First-principles data

We ran PET-OMAD-S (machine-learned potential) on Mo5W3 [P-4m2] and found that its elastic constant C44 is 92.58 GPa, its Poisson's ratio (Hill average) is 0.333, its longitudinal speed of sound in a polycrystal is 5.446 km/s, its transverse speed of sound in a polycrystal is 2.723 km/s and its elastic Debye temperature is 364.9 K. We ran HSE06 on ZrSi2O6 [P-31m] and found that its calculated smallest direct gap is 5.685 eV. We ran PET-OMAD-S (machine-learned potential) on Br6Li2PRb [R-3] and found that its shear modulus (Hill average) is 7.37 GPa, its Young's modulus (Hill average) is 18.72 GPa, its elastic constant C11 is 32.37 GPa, its elastic constant C12 is 9.72 GPa, its elastic constant C13 is 5.79 GPa and its elastic constant C33 is 19.79 GPa. When CsZnSb [P63/mmc] is calculated with PBEsol, the hole mass (harmonic mean over directions) is 0.080 m_e, the shear modulus (Hill average) is 17.98 GPa, the Young's modulus (Hill average) is 44.13 GPa, the elastic constant C11 is 71.15 GPa and the elastic constant C12 is 22.84 GPa. We ran LDA on GeTe3 [P4/mmm] and found that its bulk modulus is 58 GPa. When FeHf2Pd9 [P-3m1] is calculated with r²SCAN (remark: not the ground state), the formation energy is -0.6 eV/atom. When STeZn2 [R3m] is calculated with r²SCAN+D3(BJ), the calculated band gap is 0.8 eV. When ZnS0.5Te0.5 (alloy) is measured, the band gap is 2.36 eV. We ran r²SCAN on Bi2La4PSb [P2/m] and found that its density of states within about 0.4 eV of the Fermi level is 0.152 states/eV per atom. We ran AM05 on MnW3 [Cmmm] and found that its net magnetic moment is 0.4 μB/atom. We ran rev-vdW-DF2 on Ti2MoAlC2 [P63mc] and found that its density of states within about 0.4 eV of the Fermi level is 0.358 states/eV per atom. We ran DD-RSH-CAM on ClInO [Pmmn] and found that its calculated band gap is 5.7 eV. We ran PBEsol on CHf3N3V [I4mm] (remark: not the ground state) and found that its formation energy is -1.5 eV/atom. We ran PBEsol on AlGaIn3P5 [Cm] (pressure: 4 GPa) and found that its static dielectric constant is 12. When PdRu5Si4 [P4/mmm] is calculated with TM, the volume is 13 Å³/atom. When MgSe2Zn [R3m] ((0001)-plane biaxial strain: +1.5%) is calculated with PET-OMat-S (machine-learned potential), the volume is 26 Å³/atom. When Mg4YSc3Ir2 [Amm2] (-0.75% biaxial strain in the (010) plane) is calculated with PET-OMAD-S (machine-learned potential) (remark: without LO-TO splitting), the highest zone-center phonon frequency is 261 cm-1. We ran r²SCAN on PdY [Cmcm] (ε_[010] = +1.2%, uniaxial) (remark: without LO-TO splitting) and found that its highest zone-center phonon frequency is 164 cm-1. When ZrAgAl [P-6m2] (+1.5% uniaxial strain along [0001], other dimensions held) is calculated with LAK, the density of states within about 0.2 eV of the Fermi level is 0.550 states/eV per atom, the mean Fermi velocity is 4.197 10⁵ m/s, the energy relative to the unstrained cell is 1.825 meV/atom and the uniaxial stress, positive in tension is 2.120 GPa. When Al3InSb4 [Pmm2] is calculated with PET-MAD-S 1.6 (machine-learned potential), the volume is 31 Å³/atom. We ran MS-PBEl on AuFRaS [P4/nmm] and found that its mean electron effective mass is 0.27 m_e. When Hf2La2O7 [C2/m] is calculated with r²SCAN, the mean distance from the Hf site to its 4 nearest neighbours is 1.982 Å. When O3SiZn [Amm2] is calculated with MACE-MPA-0+D3(BJ) (machine-learned potential), the formation energy is -2.3 eV/atom. In experiments on O3SiZn (phase not stated), the formation enthalpy is -1260 kJ/mol, or -2.612 eV/atom (298 K). When Cd4Se3O [P-43m] is calculated with vdW-DF-cx, the bulk modulus is 63 GPa. We ran r²SCAN0 on InGa2Al2Sb5 [Cm] and found that its calculated smallest direct gap is 1.901 eV.